First-principles data

Formula, Symmetry, Case, Theory, Remark, Result
TiMoNi₂Si₂, Pmc2₁, -, DFT-PBEsol, -, average DOS within approximately ±0.4 eV of the Fermi level 0.630 states/eV per atom
FeNiO₂, C2/m, +1% [010] uniaxial strain, SCAN, "doubtful: the average over energy may be far from the value at the Fermi level itself, and can even change the other way", average DOS within approximately ±0.4 eV of the Fermi level 0.464 states/eV per atom
ordered Zr₀.₁₂₅Hf₀.₈₇₅Si, Cmmm, -, DFT-PBE, -, average DOS within approximately ±0.4 eV of the Fermi level 0.474 states/eV per atom
NbZrGe2O8, P-4m2, at 1.5 GPa, DFT-PBE, doubtful, average DOS within approximately ±0.4 eV of the Fermi level 0.174 states/eV per atom
ordered WTaSe₃.₅Te₀.₅, P3m1, -, rev-vdW-DF2, -, average DOS within approximately ±0.4 eV of the Fermi level 0.391 states/eV per atom
B₆N₅Sb, Amm2, -, r²SCAN+rVV10, -, average DOS within approximately ±0.4 eV of the Fermi level 0.130 states/eV per atom
MoAs, P6₃/mmc, -, SCAN, -, average DOS within approximately ±0.4 eV of the Fermi level 0.458 states/eV per atom
Pt2NiAg2Cu7, Pmm2, -, RPBE, -, average DOS within approximately ±0.4 eV of the Fermi level 0.452 states/eV per atom
LiAlNi₄Se₈, F-43m, -, DFT-r2SCAN, -, average DOS within approximately ±0.4 eV of the Fermi level 0.635 states/eV per atom
Sr4PdPb, Pmn21, -1.2% uniaxial strain along [010], DFT-PBE, -, "average DOS within approximately ±0.4 eV of the Fermi level 0.596 states/eV per atom; strain-induced change in total energy 0.399 meV/atom; σ (uniaxial, tension positive) -0.296 GPa"
MnRuCo₂Pt₂Ni₂, P4/mmm, under biaxial strain of -1.2% in the (001) plane, DFT-PBE, -, average DOS within approximately ±0.4 eV of the Fermi level 1.109 states/eV per atom; degree of spin polarisation around EF -5.86 %; highest spin magnetic moment among all atomic sites 3.337 Bohr magnetons; strain-induced change in total energy 3.047 meV/atom; mean in-plane stress σ∥ (positive = tensile) -3.340 GPa
WMo₂ReS₈, P3m1, under biaxial strain of +0.5% in the (0001) plane, PBE+D3(BJ), -, average DOS within approximately ±0.4 eV of the Fermi level 0.259 states/eV per atom; degree of spin polarisation around EF 13.98 %; highest spin magnetic moment among all atomic sites 0.307 Bohr magnetons; strain-induced change in total energy 0.224 meV/atom; mean in-plane stress σ∥ (positive = tensile) 0.941 GPa
NbMo₂N₃, P-6m2, -, DFT-PBEsol, -, average DOS within approximately ±0.4 eV of the Fermi level 0.423 states/eV per atom; ΔE vs. P-3m1 order 3.290 meV/atom
WAl4, Cm, +0.5% uniaxial strain along [001], DFT-PBE, -, average DOS within approximately ±0.4 eV of the Fermi level 0.279 states/eV per atom
TiTaWCo₉, P3m1, +1.2% [0001] uniaxial strain, revTPSS, -, average DOS within approximately ±0.4 eV of the Fermi level 0.938 states/eV per atom
MnIr₃, Cmcm, -, DFT-PBEsol, -, average DOS within approximately ±0.4 eV of the Fermi level 0.958 states/eV per atom; highest spin magnetic moment among all atomic sites 2.025 Bohr magnetons
ordered Cd₀.₅Hg₀.₅Te, P4/mmm, -, TPSS, -, average DOS within approximately ±0.4 eV of the Fermi level 0.397 states/eV per atom
W₂SnMoSe₄Te₄, Cm, under biaxial strain of +1% in the (100) plane, DFT-PBE, -, average DOS within approximately ±0.4 eV of the Fermi level 0.244 states/eV per atom
TaMoPt₂Se₈, P-6m2, +0.8% [1-100] uniaxial strain, rev-vdW-DF2, -, "average DOS within approximately ±0.4 eV of the Fermi level 0.549 states/eV per atom; strain-induced change in total energy 0.446 meV/atom; σ (uniaxial, tension positive) 0.825 GPa"
ZrWAlC, P-3m1, P3m1 atomic arrangement with 17% mixed pairs, rSCAN, -, average DOS within approximately ±0.4 eV of the Fermi level 0.370 states/eV per atom
Sc2TeSe, P3m1, +0.8% biaxial strain in the (0001) plane, vdW-DF2, "doubtful: the average over energy may be far from the value at the Fermi level itself, and can even change the other way", average DOS within approximately ±0.4 eV of the Fermi level 0.614 states/eV per atom
HfVC, Pnma, -, DFT-PBE, -, average DOS within approximately ±0.4 eV of the Fermi level 0.829 states/eV per atom
Hg2Re2O7, Fd-3m, -, revPBE, -, average DOS within approximately ±0.4 eV of the Fermi level 0.554 states/eV per atom; degree of spin polarisation around EF -0.24 %; highest spin magnetic moment among all atomic sites 0.308 Bohr magnetons
Os₂B₃C, Pmn2₁, under an applied pressure of 8 GPa, DFT-PBE, -, average DOS within approximately ±0.4 eV of the Fermi level 0.364 states/eV per atom
SbB₇P₈, P-6m2, -, vdW-DF-cx, -, average DOS within approximately ±0.4 eV of the Fermi level 0.195 states/eV per atom
Pt2Hg2O7, Fd-3m, -, DFT-PBEsol, "doubtful: the average over energy may be far from the value at the Fermi level itself, and can even change the other way", average DOS within approximately ±0.4 eV of the Fermi level 0.493 states/eV per atom
Nb₃WSi₈, Immm, at the lattice parameters of Mo₃WSi₈, DFT-PBEsol, -, average DOS within approximately ±0.4 eV of the Fermi level 0.276 states/eV per atom
HfMn₂, P6₃/mmc, "ε_biax = +2% in the (11-20) plane, all other strains zero", DFT (LDA), -, average DOS within approximately ±0.4 eV of the Fermi level 1.323 states/eV per atom; strain-induced change in total energy 15.99 meV/atom; mean in-plane stress σ∥ (positive = tensile) 9.371 GPa
HfTaC2, Pm, +3% shear strain between [001] and [010], DFT-r2SCAN, -, average DOS within approximately ±0.4 eV of the Fermi level 0.235 states/eV per atom; strain-induced change in total energy 7.883 meV/atom; shear stress component 7.193 GPa
Mn₂AgAl, P4/mmm, "spin-polarized, FM", DFT-PBE, -, average DOS within approximately ±0.4 eV of the Fermi level 0.788 states/eV per atom; degree of spin polarisation around EF -34.91 %; highest spin magnetic moment among all atomic sites 2.697 Bohr magnetons
Co₆HfZr₂Si₆, C2/m, under biaxial strain of +1.6% in the (001) plane, AM05, -, average DOS within approximately ±0.4 eV of the Fermi level 0.626 states/eV per atom
Re₃MoO₁₂, Cmmm, -, DFT-PBE, -, average DOS within approximately ±0.4 eV of the Fermi level 0.196 states/eV per atom